Calculated properties

| Crystal | Symmetry | Functional | Result |
|---|---|---|---|
| V2MoIn | P4/mmm | r²SCAN | maximum ρλ over the transport axes 75.8 ×10⁻¹⁶ Ω m² |
| BaMgIn3 | I4mm | r²SCAN | maximum ρλ over the transport axes 41.0 ×10⁻¹⁶ Ω m² |
| CuAl3 | Pnma | r²SCAN | maximum ρλ over the transport axes 16.9 ×10⁻¹⁶ Ω m² |
| Mg2Ni2Al | C2/c | r²SCAN | maximum ρλ over the transport axes 23.9 ×10⁻¹⁶ Ω m² |
| Bi3OTe3 | P6_3/m | r2SCAN+rVV10 | maximum ρλ over the transport axes 843 ×10⁻¹⁶ Ω m² |
| UCu4Al8 | I4/mmm | r²SCAN | maximum ρλ over the transport axes 24.3 ×10⁻¹⁶ Ω m² |
| Cu4PdS4 | I-42m | r²SCAN | maximum ρλ over the transport axes 35.2 ×10⁻¹⁶ Ω m² |
| La5Sn2O12 | C2/m | r²SCAN | maximum ρλ over the transport axes 128 ×10⁻¹⁶ Ω m²; transport spin polarisation -100 % |
| Sc12Ni5Bi | Immm | r²SCAN | maximum ρλ over the transport axes 43.2 ×10⁻¹⁶ Ω m²; transport spin polarisation -3 % |
| Sc2Co5Zn5 | Pmmm | r²SCAN | maximum ρλ over the transport axes 22.6 ×10⁻¹⁶ Ω m²; transport spin polarisation 60 % |
| YPd14Sn | P4/mmm | r²SCAN | maximum ρλ over the transport axes 14.8 ×10⁻¹⁶ Ω m² |
| Mg4Ag3Ga2 | C2/m | r²SCAN | maximum ρλ over the transport axes 17.5 ×10⁻¹⁶ Ω m² |
| Y2Cu4GaGe3 | P-4m2 | r²SCAN | maximum ρλ over the transport axes 19.8 ×10⁻¹⁶ Ω m² |
| La2Au | C2/m | r²SCAN | maximum ρλ over the transport axes 25.2 ×10⁻¹⁶ Ω m² |
| 4H-barium rhodate | P6_3/mmc | r²SCAN | maximum ρλ over the transport axes 59.1 ×10⁻¹⁶ Ω m²; transport spin polarisation -100 % |
| CaMnFeP2 | I-4m2 | r²SCAN | maximum ρλ over the transport axes 51.0 ×10⁻¹⁶ Ω m²; transport spin polarisation 88 % |